Nb3WTi2C6 (P-3m1) by MS1 -> density of electronic states g(E) within roughly 0.4 eV on either side of the Fermi level 0.336 states/eV per atom
BaAu (Pnma) by TM -> density of electronic states g(E) within roughly 0.2 eV on either side of the Fermi level 0.646 states/eV per atom